First-principles data

We ran PBE+U on Eu$_2$MgO$_6$W [Fm$\bar{3}$m] and found that its volume per atom is 12.9 Å³/atom.